Simulation summary

Cu3PSe2S2 (space group Pmn21, No. 31) was studied in r2SCAN with spin-orbit coupling, where its CBM spin splitting (r2SCAN) equals 0.000 meV, its r²SCAN linear spin-splitting constant α_CBM equals 0.10 eV Å, its relative weight of the Rashba component in the r2SCAN conduction-band-edge spin texture equals 96 %, its r²SCAN single-axis weight of the spin polarisation at the bottom of the conduction band equals 70 %, its r²SCAN-calculated overall uniaxial share of spin polarisation at the conduction band edge equals 70 % and its r2SCAN VBM valley splitting equals 0.000 meV.
Within DFT (r2SCAN), a (031) slab of Ca2Pt8P (space group Amm2, No. 38) is found to have an E_surf of 1.51 J/m^2.
Within r2SCAN+rVV10, CuSnAsTe (space group R3m, No. 160) is found to have a magnetic moment per atom of 0.00 μB/atom.
Within RPBE, a (31-3) slab of In5Sn2Bi5 (space group C2/m, No. 12) (remark: on (31−3), C nearest to In, O to In and Sn) is found to have a RPBE energy of CO2 fragments coadsorbed on neighboring sites of 1.17 eV.